r²SCAN predicts that Sr2Pt4SnGeSi2 (P21/m) (2 + 2 superlattice) has a calculated band gap Eg of 0.00 eV.